Computed values

[DFT (LDA)] Sr₂Ca₂SiGe (space group Imma) (remark: doubtful: it includes the strain energy of another functional's geometry): mixing enthalpy with respect to P4/nmm SrCaGe and P4/nmm SrCaSi = 0.107 meV atom⁻¹
[DFT-HSE06] Sr₄Ca₄Si₃Ge (space group I4mm) (remark: doubtful: it includes the strain energy of another functional's geometry): mixing enthalpy with respect to P4/nmm SrCaGe and P4/nmm SrCaSi = 0.027 meV atom⁻¹